| formula | symmetry | theory | remark | formation energy [eV/atom] | experiment |
|---|---|---|---|---|---|
| Ce3 O8 Sn1 | #12 | MACE-MPA-0+D3(BJ) (machine-learned potential) | - | -3.1 | - |
| Mo1 S4 Sn1 | #65 | r²SCAN | - | -0.4 | - |
| Ga2 Ru2 Th1 | #139 | AM05 | - | -0.5 | - |
| rocksalt ZrN | #225 | optB86b-vdW | doubtful: it includes the strain energy of another functional's geometry | -2.0 | formation enthalpy = -365.3 kJ/mol (298.15 K) |
| SnGe3Se4 | Cmmm | r²SCAN | doubtful: it includes the strain energy of another functional's geometry | -0.2 | - |
| Cd6 S1 Se2 Te3 | #156 | PBEsol | - | -0.5 | - |
| ScNbP2Br2 | Pm | LDA | doubtful: it includes the strain energy of another functional's geometry | -1.0 | - |
| Ca1 Cu5 | #216 | PET-MAD-S 1.6 (machine-learned potential) | - | 0.0 | - |
| Hg3 W1 | #139 | SevenNet-l3i5 (machine-learned potential) | - | 1.0 | - |
| ThOs2Ge2 | I4/mmm | r²SCAN | - | -0.5 | - |
| W2S3Se | Cm | PBE+D3(BJ) | - | -0.9 | - |
| Pb6 S5 Se1 | #187 | PET-MAD-S 1.6 (machine-learned potential) | - | -0.6 | - |
| S4 Sn1 W1 | #187 | PBE | doubtful: it includes the strain energy of another functional's geometry | -0.3 | - |
| Ag1 Pd2 Sn1 | #160 | PBEsol | - | -0.4 | - |
| Br1 Fe1 Ni1 Sb1 | #156 | PBE | doubtful: it includes the strain energy of another functional's geometry | 0.3 | - |
| Ga2 Li1 Na1 Se4 | #20 | PET-OMat-S (machine-learned potential) | - | -0.8 | - |